{"compound": "Ca2MnN3", "space_group": "P-1", "system": "(001)-oriented surface, 5.8-Å-thick slab", "method": "DFT (PBEsol)", "nearest-neighbor distance averaged over all atoms [Å]": 1.919, "geometric slab thickness excluding atomic radii [Å]": 4.726, "closest atom–atom distance [Å]": 1.642}
{"compound": "MgLaCu2", "system": "(10-10) film, about 8 Å thick, with Au for the outermost Cu", "method": "HSE06 hybrid DFT", "calculated band gap [eV]": 0.00}
{"compound": "Nb4B2SnAs", "space_group": "P-6m2", "system": "Mo substituting for Nb (site 1 of 2), 1 in 16", "method": "DFT-LDA", "DOS near E_F (about ±0.4 eV) [states/eV per atom]": 0.363}
{"compound": "Ga2SiTe", "space_group": "I-42d", "method": "PET-OMAD-S (machine-learned potential)", "single-crystal elastic constant C44 [GPa]": 35.78, "ν_H": 0.279, "longitudinal acoustic velocity (polycrystalline average) [km s⁻¹]": 4.244, "speed of sound (shear waves, polycrystal) [km s⁻¹]": 2.349, "Debye temperature from elastic constants [K]": 265.1}
{"compound": "W2P3", "space_group": "C2/m", "system": "substitutional S on the P site (site 1 of 3), substituted fraction x = 1/18", "method": "r2SCAN meta-GGA", "lattice parameter along the a axis [Å]": 12.75, "unit-cell parameter b [Å]": 3.222, "lattice constant c [Å]": 9.263, "doped-site bond distance d_avg, averaged over the 4 nearest neighbours [Å]": 2.417, "per-atom volume change ΔV/V_0 [%]": 0.279}
{"compound": "zinc diphosphide", "space_group": "Pna2_1", "system": "(100)-oriented surface, 4.6-Å-thick slab", "method": "PBEsol+D3(BJ)", "E_vac − E_CBM [eV]": 3.52}
{"compound": "Rh4SiP", "space_group": "R-3m", "system": "substitutional Sb on the P site, substituted fraction x = 1/4", "method": "DFT-LDA", "remark": "doubtful: it includes the strain energy of another functional's geometry", "substitution energy [eV]": 2.26}
{"compound": "NbAu2", "space_group": "P6/mmm", "system": "substitutional Zn on the Au site, substituted fraction x = 1/18", "method": "DFT (PBEsol)", "DOS near E_F (about ±0.4 eV) [states/eV per atom]": 0.440}
{"compound": "Hf2PdGe2", "space_group": "P4/mbm", "system": "As substituting for Ge, 1 in 12", "method": "WC", "DOS near E_F (about ±0.4 eV) [states/eV per atom]": 0.413}
{"compound": "Ca3Ir4Si4", "space_group": "I-42m", "system": "substitutional Ag on the Ir site, substituted fraction x = 1/12", "method": "DFT (PBEsol)", "substitution energy [eV]": 1.54}
{"compound": "Hf5Mn4Ga", "space_group": "P4/mmm", "system": "(110)-oriented surface, 6.7-Å-thick slab", "method": "HSE06 hybrid DFT", "calculated band gap [eV]": 0.00}
{"compound": "In2Al4AsSb5", "space_group": "P1", "method": "r2SCAN meta-GGA", "lattice parameter along the a axis [Å]": 4.378, "unit-cell parameter b [Å]": 7.234, "lattice constant c [Å]": 11.59}
{"compound": "CrZn4", "system": "(110) film, parent-cubic {210} orientation, thickness of about 13 Å, with replacement of the outermost zinc by silver", "method": "HSE06 hybrid DFT", "remark": "doubtful: the result may have an error that comes from the set-up or the analysis", "maximum local spin moment [Bohr magnetons]": 3.979}
{"compound": "Sr3AlGaAs4", "space_group": "Cm", "method": "PET-OMat-S (machine-learned potential)", "ΔE_f [eV/atom]": -0.86}
{"compound": "PdSO4", "space_group": "C2/c", "system": "H substituting for O (site 2 of 2), 1 in 32", "method": "HSE06 hybrid DFT", "remark": "doubtful: it includes the strain energy of another functional's geometry", "substitution energy [eV]": 2.89}
{"compound": "In4P3As", "space_group": "R3m", "system": "(11-20)-oriented surface, 4.2-Å-thick slab", "method": "HSE12", "calculated lowest direct bandgap [eV]": 2.719}
{"compound": "Mg2HfO4", "space_group": "Fd-3m", "system": "N substituting for O, 3.12% N", "method": "r2SCAN meta-GGA", "lattice parameter along the a axis [Å]": 8.595, "doped-site bond distance d_avg, averaged over the 4 nearest neighbours [Å]": 2.139, "per-atom volume change ΔV/V_0 [%]": 0.458}
{"compound": "TiSn2Pt2Se10", "space_group": "C2/m", "system": "sheet, 1 layer", "method": "r²SCAN+D3(BJ)", "VBM depth below vacuum [eV]": 5.88}
{"compound": "BaSrRhGe", "space_group": "R3m", "system": "(11-20)-oriented surface, 6.5-Å-thick slab", "method": "DFT (PBEsol)", "DOS near E_F (about ±0.2 eV) [states/eV per atom]": 0.895}
{"compound": "Cs2InBr5", "space_group": "I4mm", "method": "SG4", "single-crystal elastic constant C44 [GPa]": 3.92, "highest phonon frequency at q = 0 for the cell used in the calculation [cm⁻¹]": 212.9, "ν_H": 0.307, "longitudinal acoustic velocity (polycrystalline average) [km s⁻¹]": 1.764, "speed of sound (shear waves, polycrystal) [km s⁻¹]": 0.930, "Debye temperature from elastic constants [K]": 89.29}
{"compound": "Sn5HgSe6", "space_group": "C2/m", "system": "(010)-oriented surface, 12.5-Å-thick slab", "method": "DFT-LDA", "remark": "doubtful: it includes the strain energy of another functional's geometry", "surface energy γ [J/m²]": 0.54}
{"compound": "CaRh2", "space_group": "Fd-3m", "system": "neutral missing Ca atom, calculated in a cell of 24 atoms", "method": "r2SCAN meta-GGA", "average outward displacement of the defect's nearest neighbors [Å]": -0.025, "largest displacement of a host atom [Å]": 0.359}
{"compound": "Ru3AuAl4", "space_group": "Pmmm", "system": "substitutional Ge on the Al site (next to 6 Al and 8 Ru), substituted fraction x = 1/16", "method": "rVV10", "DOS near E_F (about ±0.4 eV) [states/eV per atom]": 0.218}
{"compound": "Mg2Au9", "space_group": "C2/m", "method": "SevenNet-0 (machine-learned potential)", "mean atomic volume [Å³ per atom]": 18.0}
{"compound": "zeta-Cu10Sn3", "space_group": "P6_3/m", "system": "substitutional Sb on the Sn site, substituted fraction x = 1/6", "method": "r2SCAN meta-GGA", "lattice parameter along the a axis [Å]": 7.303, "lattice constant c [Å]": 7.851, "doped-site bond distance d_avg, averaged over the 13 nearest neighbours [Å]": 2.792, "per-atom volume change ΔV/V_0 [%]": 0.548}
{"compound": "Pt4Pd3Al", "space_group": "C2/m", "system": "substitutional Zn on the Al site, substituted fraction x = 1/4", "method": "r2SCAN meta-GGA", "DOS near E_F (about ±0.4 eV) [states/eV per atom]": 0.949}
{"compound": "selenium monosulfide", "space_group": "P2_12_12_1", "system": "substitutional Te on the Se site (site 2 of 2), substituted fraction x = 1/16", "method": "HSE06+D3(BJ)", "calculated widest DOS gap near the Fermi level E_F [eV]": 2.031, "calculated HOMO-LUMO energy gap ΔE_HL [eV]": 2.031}
{"compound": "WGeSi", "space_group": "P4mm", "system": "substitutional Ga on the Si site (next to 1 Ge, 4 Si and 5 W), substituted fraction x = 1/16", "method": "DFT (PBEsol)", "DOS near E_F (about ±0.4 eV) [states/eV per atom]": 0.216}
{"compound": "Mg2Ag3In", "space_group": "P-3m1", "system": "(11-20) surface, 9.4 Å film", "method": "SCAN+rVV10", "remark": "doubtful", "DOS near E_F (about ±0.2 eV) [states/eV per atom]": 0.405}
{"compound": "tetragonal strontium hafnium oxide", "space_group": "I4/mcm", "system": "substitutional Mo on the Sr site, substituted fraction x = 1/8", "method": "HSE06 hybrid DFT", "remark": "doubtful: the cell's symmetry or starting geometry may have kept it from a lower structure", "calculated HOMO-LUMO energy gap ΔE_HL [eV]": 1.871}
{"compound": "K2NaTlI4", "space_group": "P2/m", "method": "DD-RSH-CAM", "calculated widest DOS gap near the Fermi level E_F [eV]": 5.207, "calculated HOMO-LUMO energy gap ΔE_HL [eV]": 5.207}
{"compound": "MgMn2Rh3", "space_group": "P4/mmm", "system": "neutral Rh antisite on the Mn site, calculated in a cell of 24 atoms", "method": "SOGGA", "DOS near E_F (about ±0.4 eV) [states/eV per atom]": 0.940, "spin polarization near the Fermi level [%]": 45.24, "maximum local spin moment [Bohr magnetons]": 3.405}